According to transition-state theory on RPBE//r2SCAN+rVV10, the reaction AlMe2(OiPr) → AlMe(OiPr)* + Me* (dissociative adsorption) on m-HfO$_2$(-111) surface, adsorbate-free (periodic cell with a 1.31 nm² cross section) (remark: r2SCAN+rVV10 missed its lab check on barriers; a lower path may exist) has a log10 of the rate constant of crossing the barrier in s⁻¹ (from the adsorbed state, 100 °C) of 1.7, a log10 of the rate constant of crossing the barrier in s⁻¹ (from the adsorbed state, 200 °C) of 4.0, a log10 of the rate constant of crossing the barrier in s⁻¹ (from the adsorbed state, 300 °C) of 5.5 and a log10 of the rate constant of crossing the barrier in s⁻¹ (from the adsorbed state, 400 °C) of 6.6.
According to PBEsol ΔSCF on r2SCAN+rVV10 geometries, an N atom (in C8H22N2Si; bonded to 2 H, C and Si) of reacted SiH2(NHtBu)2 (turned into C8H23N2Si (with H from the slab, on Ru)) on (0001) surface of ruthenium with every fcc hollow occupied by one hydrogen atom (coverage 0.63 × 10¹⁴ cm⁻²) (remark: not checked against measurements; other products may be lower) has a core-level N 1s binding-energy shift (relative to N bonded to H, C and Si in gaseous SiH2(NHtBu)2, after adding the adsorbate-free surface's work function) of 2.18 eV.
At the ωB97M-V/C-PCM//B3LYP-D4 level, the aqueous oxidation of the Si-H bond of SiH(CH3)2-H (a cluster model of hydrogen-rich SiC or SiCO) by HO2⁻ (oxidation by a one-step mechanism, 1 mol dm⁻³ etchant, 3 explicit water molecules added) (remark: this method missed its lab check) shows a Gibbs energy of the reactant complex relative to the separated reactants (25 °C) of 25.9 kJ/mol, a Gibbs energy of the transition state relative to the separated reactants (Si-O forms, H-O forms, Si-H breaks, O-O breaks and H transfer, 25 °C) of 84.0 kJ/mol and a Gibbs energy of the product complex relative to the separated reactants (25 °C) of -427.1 kJ/mol.
According to hybrid DFT (HSE06), the Ga-As pair (Ga$_{Si}$–As$_{Si}$) in α-quartz silicon(IV) oxide (charge +1, spin 1/2, about C1 symmetry, nucleus: Si with 4 O at 1.59 to 1.70 Å, 1.7 Å from the atom with the most spin) (remark: HSE06, which gave the structure, may spread the hole too far) has a net spin on the atom (in its Voronoi cell) of -0.013 electrons, a net s spin on the atom (in its PAW sphere) of -0.004 electrons, a net p spin on the atom (in its PAW sphere) of -0.010 electrons and a net d spin on the atom (in its PAW sphere) of -0.004 electrons.
According to transition-state theory on HSE06-D3(BJ)//r2SCAN+rVV10 with a ωB97M-V cluster correction, the reaction Si3H8(g) → SiH(SiH3)2* + H* (dissociative adsorption) at the two atoms of one dimer (bare Ge and bare Ge) on Cl-terminated Ge(001)-(2×1) except at the reaction site (2.56 nm² slab cell) (remark: r2SCAN+rVV10 missed its lab check on barriers) has a log10 of the rate of crossing the barrier in s⁻¹ (from the gas at 1 Torr, per free site, 300 °C) of 2.2, a log10 of the rate of crossing the barrier in s⁻¹ (from the gas at 1 Torr, per free site, 400 °C) of 1.9, a log10 of the rate of crossing the barrier in s⁻¹ (from the gas at 1 Torr, per free site, 500 °C) of 1.8, a log10 of the rate constant of crossing the barrier in s⁻¹ (from the adsorbed state, 300 °C) of 6.4, a log10 of the rate constant of crossing the barrier in s⁻¹ (from the adsorbed state, 400 °C) of 7.4 and a log10 of the rate constant of crossing the barrier in s⁻¹ (from the adsorbed state, 500 °C) of 8.1.
At the r2SCAN+rVV10 level, the removal of one surface atom as GaCl3(g) on GaN(0001), with OH on three in four of the top Ga atoms and H2O on the rest, after adsorbing 3.8 HCl per nm² (1.05 nm² cell) (remark: not checked against measurements; a rebuilt layer, which a real surface needn't reach; an upper bound; the polar slab has an unscreened field; the starting surface has a lower form) shows a removal energy (at the easiest site found, with any ligands taken from the surface) of 4.81 eV.
At the rev-vdW-DF2 level, OOH adsorbed on the Mo(110) surface with 2.3 preadsorbed EtCp ligands per nm² (simulation cell of 1.75 nm² in the surface plane) (remark: includes a transfer of charge that depends on the cell, and is probably overstated; an adsorbed state may be short-lived; only a state on top of the layer, and a chemisorbed one may have been missed) shows a O-O bond length within the adsorbate of 1.43 Å and a O-H bond length within the adsorbate of 0.98 Å.
At the DFT (r2SCAN) level, the H-Sc pair (H$_{i}$–Sc$_{Al}$) in wurtzite aluminium nitride in P6$_3$mc (charge state -1) shows a Bader charge of N (mean over 3 atoms 2.0 Å from the defect's centre) of -2.26 e, a Bader charge of Al (mean over 2 atoms 2.3 Å from the defect's centre) of 2.41 e, a Bader charge of Al (mean over 2 atoms 2.7 Å from the defect's centre) of 2.40 e, a Bader charge of N (mean over 3 atoms 2.9 Å from the defect's centre) of -2.38 e, a Bader charge of N (one atom 3.0 Å from the defect's centre) of -2.30 e and a Bader charge of Al (one atom 3.2 Å from the defect's centre) of 2.40 e.